Simulation summary

ScAg<sub>3</sub>AsPO<sub>8</sub> (space group #8) by hybrid DFT (HSE06) -> computed band-gap energy 2.99 eV
Fe<sub>3</sub>Al<sub>2</sub> (space group #43), (100) slab, 4.3 Å film by HISS -> computed band-gap energy 0.00 eV